{"compound": "SrPbAl2O6", "space_group": "Fm-3m, No. 225", "method": "r2SCAN meta-GGA", "θD from the mean sound velocity [K]": 522.6}
{"compound": "TaAg6Pt2", "space_group": "Immm", "method": "EAM (force field)", "θD from the mean sound velocity [K]": 202.7}
{"compound": "Nb8Ge", "space_group": "Fmmm, No. 69", "method": "GGA-PBEsol", "θD from the mean sound velocity [K]": 311.8}
{"compound": "Sc3CuAg2Se6", "space_group": "P-31m", "method": "MACE-MPA-0 (machine-learned potential)", "θD from the mean sound velocity [K]": 194.9}